DFT (PBE) gives MgZnSnO4 (space group Pmc21) (remark: doubtful: the cell and its end members may not have kept one structure) a ΔE$_{mix}$ vs. Pbam Mg$_2$SnO$_4$ and Pbam Zn$_2$SnO$_4$ of 3.867 meV atom⁻¹.